First-principles data

HISS predicts that Sb on Si's site near the interface of SiO2 on Si0.75Ge0.25(001) strained to Si (distance to interface 1 = 1.7 Å, in a-SiO2, O coordination number 4) (remark: one site in one model; includes a wider rearrangement of the stack; the same calculation in HSE06 missed its lab check) has a +1/0 trap level above the Si0.75Ge0.25 valence band edge of 0.23 eV and a 0/-1 trap level above the Si0.75Ge0.25 valence band edge of 0.97 eV. TASK predicts that B_Si with additional H near the interface of HfO2/SiO2 on strained Si0.75Ge0.25(001) (strained to Si) (7.3 Å deep in Si0.75Ge0.25, from interface 1 at its top (001) face bordering SiO2) (remark: one site in one model; one charge is only metastable; the same calculation in HSE06 missed its lab check) has a 0/-1 trap level above the Si0.75Ge0.25 valence band edge of 1.11 eV. r²SCAN predicts that a Si vacancy near the interface of pseudomorphic Si on Si0.75Ge0.25(001) (7.6 Å into the Si0.75Ge0.25 from interface 1, at a site bonded to 1 Ge + 3 Si) (remark: one site in one model; one charge is only metastable; the same calculation in HSE06 missed its lab check) has a +2/+1 trap level above the Si0.75Ge0.25 valence band edge of -0.20 eV.